compound & symmetry & case & theory & remark & result & experimental value \\
\hline
As1 In3 N1 P1 & P3m1, #156 & O-for-N substitution (O_{N}), dopant: O, 11.1% & DFT-r2SCAN & - & density of states within about 0.4 eV of the Fermi level 0.075 states/eV per atom & - \\
Mo1 N7 W6 & P-6m2, #187 & Cl-for-N substitution (Cl_{N}) (site 2 of 4), dopant: Cl, 14.3% & AM05 & - & density of states within about 0.4 eV of the Fermi level 0.491 states/eV per atom & - \\
Ge1 Hf1 Si3 Ti1 & Cm, #8 & - & DFT-PBEsol & - & density of states within about 0.4 eV of the Fermi level 0.304 states/eV per atom & - \\
NbW3S4Se4 & P3m1 & P substituting for Se (site 2 of 4), 25% P & SCAN & doubtful: the average over energy may be far from the value at the Fermi level itself, and can even change the other way & density of states within about 0.4 eV of the Fermi level 0.191 states/eV per atom & - \\
Ag1 Al2 Cu1 & P2/m, #10 & neutral Ag vacancy (V_{Ag}), 32-site supercell & PBEsol+D3(BJ) & - & density of states within about 0.4 eV of the Fermi level 0.360 states/eV per atom & - \\
α-Sn & - & - & DFT-r2SCAN & - & density of states within about 0.4 eV of the Fermi level 0.053 states/eV per atom; shear modulus (Hill average) 25.39 GPa; Young's modulus (Hill average) 63.77 GPa; elastic constant C11 67.56 GPa; elastic constant C12 31.54 GPa; elastic constant C44 31.95 GPa & C11 = 69 GPa (gray tin, 300 K), C12 = 29 GPa (diamond), C44 = 36 GPa (gray tin (α), single crystal); Sn (I41/amd): shear modulus = 18.4 GPa (cast); Sn (tetragonal (white tin), I41/amd): Young's modulus = 53 GPa \\
Hf1 Mo1 S4 & P-6m2, #187 & - & DFT-r2SCAN & - & density of states within about 0.4 eV of the Fermi level 0.115 states/eV per atom & - \\
Mo1 Re1 & R-3m, #166 & neutral Re-on-Mo antisite (Re_{Mo}), 32-site supercell & DFT-PBE & - & density of states within about 0.4 eV of the Fermi level 0.963 states/eV per atom & - \\
Ru & - & substitutional Co dopant (Co_{Ru}), dopant: Co, 6.25% & DFT-PBE & - & density of states within about 0.4 eV of the Fermi level 0.926 states/eV per atom & - \\
A15 Nb3In & - & neutral B interstitial defect (B_{i}), 32-site supercell & DFT-PBEsol & - & density of states within about 0.4 eV of the Fermi level 1.087 states/eV per atom & - \\
Pd1 Se1 Te1 & P3m1, #156 & C-for-Se substitution (C_{Se}), on 1 of 9 sublattice sites & DFT-r2SCAN & - & density of states within about 0.4 eV of the Fermi level 0.426 states/eV per atom & - \\
As3 Ga1 In5 N3 & P31m, #157 & Ge-for-In substitution (Ge_{In}) (3-fold site), dopant: Ge, 20% & DFT (LDA) & - & density of states within about 0.4 eV of the Fermi level 0.178 states/eV per atom & - \\